crystal  space group  method  index of refraction calculated with HSE06  HSE06-calculated refractive-index anisotropy Δn
NaRhGeO4  P21/m  HSE06, on the structure from r2SCAN, of the electrons alone, at long wavelengths  1.945  0.556
K2V4O10(TeO3)  P1, triclinic  HSE06, on the structure from HSEsol, of the electrons alone, at long wavelengths  1.762  0.393
KGeNbO5  P-1  HSE06, on the structure from r2SCAN+rVV10, of the electrons alone, at long wavelengths  1.950  0.112
Ca3SiO4I2  P-1  HSE06, on the structure from r2SCAN+rVV10, of the electrons alone, at long wavelengths  1.844  0.049
MnCrVO6  P-421m, tetragonal  HSE06, on the structure from r2SCAN+U, of the electrons alone, at long wavelengths  2.913  0.176
Cu2CdO4  I41/a  HSE06, on the structure from r2SCAN+U, of the electrons alone, at long wavelengths  2.720  0.619
RbLuF4  P21/c  HSE06, on the structure from r2SCAN, of the electrons alone, at long wavelengths  1.450  0.020
In6MoO12  R-3, rhombohedral  HSE06, on the structure from r2SCAN, of the electrons alone, at long wavelengths  2.186  0.071